{"formula": "Ag at the Σ13 (510) symmetric tilt grain boundary about [001] in fcc Cu", "case": "substituting for Cu 1.9 Å from the boundary plane, one solute atom per 0.98 nm²", "xc": "DFT-r2SCAN", "remark": "this method missed its lab check", "ΔE_seg (bulk Cu substitutional reference, negative = exothermic segregation) [eV]": -0.22}